PET-OMat-S+D3(BJ) (machine-learned potential) run on ZrMo2O8 (No. 12), strained +3.38% in shear between [100] and [010] finished: E_strain = 2.267 meV per atom, stress in shear = 1.336 GPa